Task: estimate the r²SCAN result for hexagonal KNa2 (P6_3/mmc).
Answer: real relative permittivity (n² − k²) at 633 nm -6.3 and absorptive part ε2 of the complex permittivity for 633 nm light 0.82

Q: What does r²SCAN give for orthorhombic Sc2IrAuGa4 (Amm2)?
A: The real relative permittivity (n² − k²) at 633 nm is 1.7 and the absorptive part ε2 of the complex permittivity for 633 nm light is 23.

Task: estimate the r²SCAN result for orthorhombic MgRu3B4 (Cmcm).
Answer: real relative permittivity (n² − k²) at 633 nm 14 and absorptive part ε2 of the complex permittivity for 633 nm light 17

Q: What does r²SCAN give for Ni2Zn2Al (Imma)?
A: The real relative permittivity (n² − k²) at 633 nm is -5.2 and the absorptive part ε2 of the complex permittivity for 633 nm light is 11.

Task: estimate the r²SCAN result for Sr2LaSi4 (Immm).
Answer: real relative permittivity (n² − k²) at 633 nm 1.8 and absorptive part ε2 of the complex permittivity for 633 nm light 7.7

Task: estimate the r²SCAN result for monoclinic Ta2RuPt6 (C2/m).
Answer: real relative permittivity (n² − k²) at 633 nm -0.24 and absorptive part ε2 of the complex permittivity for 633 nm light 29

Task: estimate the r²SCAN result for NiAs-type AlP (P63/mmc).
Answer: real relative permittivity (n² − k²) at 633 nm 22 and absorptive part ε2 of the complex permittivity for 633 nm light 4.7

Task: estimate the r2SCAN+U result for NdNiO3 (Pnma).
Answer: real relative permittivity (n² − k²) at 633 nm 0.97 and absorptive part ε2 of the complex permittivity for 633 nm light 3.6

Task: estimate the r²SCAN result for rhombohedral Mg12RuIn6 (R-3).
Answer: real relative permittivity (n² − k²) at 633 nm -20 and absorptive part ε2 of the complex permittivity for 633 nm light 30

Q: What does r²SCAN give for tetragonal Ca2Pt3ZnGa4 (P-4m2)?
A: The real relative permittivity (n² − k²) at 633 nm is -14 and the absorptive part ε2 of the complex permittivity for 633 nm light is 13.

Q: What does r²SCAN give for monoclinic Pd8SnP2 (C2/m)?
A: The real relative permittivity (n² − k²) at 633 nm is -4.0 and the absorptive part ε2 of the complex permittivity for 633 nm light is 17.

Q: What does r²SCAN give for Ti3Zn4 (R-3)?
A: The real relative permittivity (n² − k²) at 633 nm is 0.35 and the absorptive part ε2 of the complex permittivity for 633 nm light is 22.